Simulation summary

- GaB4P5 (R3m): r2SCAN meta-GGA lattice constant a 3.322 Å, lattice constant c 41.42 Å
- ordered Hf0.5Ti0.5CuGe2 (P4mm), W incorporated on the Ti sublattice, 1 of 4 replaced: r²SCAN+SOC density of states within about 0.4 eV of the Fermi level 0.293 states/eV per atom
- Sc6GeTe3S2 (C2): r2SCAN meta-GGA transverse speed of sound in a polycrystal 2.990 km/s, elastic Debye temperature 352.0 K
- Cu2Pb3SrO6 (C2): vdW-DF-cx (remark: doubtful: it includes the strain energy of another functional's geometry) energy of mixing from Sr2CuO3 and Pb2CuO3 in the Immm structure -9.990 meV/atom
- W2V (I4/mmm), Mn incorporated on the vanadium sublattice, 1 of 9 replaced: MACE-MPA-0 (machine-learned potential) substitution energy 0.43 eV
- M'-lutetium tantalate (P2/c): GGA-PBEsol theoretical band gap 3.98 eV
- SnCs2Cl3Br (I4mm): GGA-PBEsol lowest optical phonon at the zone centre (negative if imaginary) 17.91 cm⁻¹
- YF3 (P-3c1), (0001) surface, 10.4 Å film: SevenNet-l3i5 (machine-learned potential) surface energy 0.46 J/m²